Y4Os2Ni2SiGe7 (space group Cm, #8) by HSE => mixing energy relative to Y2OsNiGe4 and Y2OsNiSi4 in the Amm2 structure -11.30 meV/atom